When rhenium incorporated on the gallium sublattice in α-gallium nitride (charge +1, spin 1/2, about Cs symmetry, nucleus: Ga with 4 N at 1.93 to 1.98 Å, 3.25 Å from the atom with the most spin, mean of 2 alike) is calculated with PBEsol on HSE06 geometries (remark: the isotropic part lacks core polarization), the Fermi contact term for ⁶⁹Ga is -14.9 MHz and the dipolar hyperfine coupling T(⁶⁹Ga) (A∥ = A_iso + 2T) is -0.55 MHz.